According to harmonic transition-state theory on rev-vdW-DF2, H2O(ads) → OH(ads) + H(ads) on Ru(10-15) at a C2H5 precoverage of 5.9 nm⁻² (periodic surface cell of 1.35 square nanometres) (remark: this method missed its lab check on clean surfaces' barriers; the layer has a lower arrangement that the search missed; the search may have missed a lower arrangement of the layer) has a log10 of the rate constant of the forward reaction in s⁻¹ at 200 °C of 7.0, a log10 of the rate constant of the forward reaction in s⁻¹ at 300 °C of 7.9 and a log10 of the rate constant of the forward reaction in s⁻¹ at 400 °C of 8.4.
According to r²SCAN+rVV10, Fe_4 on fully CH3-terminated Si(111) (one CH3 on each top Si atom) (most stable structure located, not reacted with the substrate) (remark: this method missed its lab check; may include a change of the surface itself; an atom lies within the surface; the lowest form lies wholly beneath the top layer; the flat form isn't level) has an energy gain per atom on clustering of isolated adatoms (positive if clustering is favorable) of 0.19 eV, a detachment energy of one atom to an isolated adatom of 0.32 eV, an energy per atom above the bulk-metal reference of 1.48 eV, a per-atom atomization energy of the supported cluster, to free atoms and the bare surface of 3.40 eV and an energy cost of dividing into two surface-bound clusters with 2 and 2 atoms of 0.35 eV.
At the HSE06 on r²SCAN geometries level, an O atom (bonded to 4 Zn; 3.91 Å from the defect) at an O vacancy with one H 2.3 Å away (charge -1; as H on metal; the missing O was bonded to 1 In and 4 Zn; the metals nearest to the vacant site are Zn at 1.5 Å, Zn at 1.7 Å, Zn at 2.0 Å, Zn at 2.4 Å and In at 2.4 Å) in amorphous ternary oxide containing indium and zinc in a mole ratio of 1 to 5 (remark: such values missed their lab check; a learned potential made the glass; it may ionize in a larger cell; metals trap two of the electrons, and in HSE06 such forms are almost never as stable as charge +1) shows a C_Q (e²qQ/h) of ¹⁷O of -2.06 MHz.
At the PBEsol ΔSCF on r²SCAN+rVV10 geometries level, an F atom (bonded to C; F-C 1.42 Å; one of 3 alike) of intact adsorbed hexafluorobutadiene on bare cubic TaN(100), distorted (coverage 0.65 per nm²) (remark: not checked against measurements; the thin slab distorts; the surface is metastable, as it has a lower form; the slab is probably too thin, so it may be 0.4 eV off; at best metastable, as a reacted form is lower) shows an E_B(F 1s) plus adsorbate-free surface work function, minus E_B of F bonded to C in gaseous C4F6 (F–C 1.31 Å) of -4.97 eV.
According to r²SCAN, a Zn atom (neighbours O at 1.91, 1.94, 2.05 and 2.32 Å; nearest metal Ga at 3.00 Å; 2.55 Å from the defect) at an O vacancy (charge +2; the missing O was bonded to 1 In, 1 Ga and 1 Zn; nearest metals Zn at 2.5 Å, In at 2.8 Å, Ga at 2.9 Å, Ga at 3.2 Å and Zn at 3.3 Å) in amorphous 1:2:1 indium-gallium-zinc oxide (remark: such values missed their lab check; a learned potential made the glass) has a QCC C_Q for Zn-67 of 36.5 MHz and a η_Q of 0.77.
According to r²SCAN+rVV10//rev-vdW-DF2, the reaction N(CH3)2* → CH3NCH2* + H* on Si-terminated Mo5Si3(110) (remark: not checked against measurements) has a ΔE_r (each adsorbed species calculated separately) of -0.34 eV.
According to PBEsol, a single Ir adatom on the Pd(100) surface (remark: the same calculation in r2SCAN+rVV10 missed its lab check on metal adatoms) has an adatom adsorption energy E_ads (gas-phase atom as zero, negative if bound) of -6.009 eV.
At the ωB97M-V/SMD//B3LYP-D4 level, Ge-O bond breaking by H2O in the water-solvated Ge(OH)3-OGe(OH)3 cluster model of GeO2 (in pure water, 2 extra waters treated explicitly, associative pathway other than the most favorable one found) (remark: this method missed its lab check) shows a largest free energy barrier at 25 °C measured from the reactants or any preceding minimum of 59.5 kJ mol⁻¹.